According to HSE06, interstitial Mo in α-Al2O3 in R-3c (charge +2, spin 1, about S6 symmetry, nucleus: Al with 6 O at 1.79 to 2.13 Å, 2.3 Å from the atom with the most spin, mean of 2 alike) has a ²⁷Al quadrupolar coupling constant of -7.21 MHz, a η_EFG of 0.00, a Voronoi atomic spin population ρ of 0.000 electrons, a net s-electron spin within the atom's projector augmented-wave sphere of -0.004 electrons and a site-projected net spin of p character (PAW sphere) of -0.004 electrons.

According to PBEsol on HSE06 geometries, a defect pair of Al-site Ga and Al-site Li in wurtzite AlN in P6₃mc, hexagonal (charge 0, spin 1, about Cs symmetry, nucleus: Al with 4 N at 1.87 to 1.92 Å, 1.92 Å from the atom with the most spin) has a ²⁷Al quadrupolar coupling constant of 5.04 MHz and a Voronoi atomic spin population ρ of 0.002 electrons.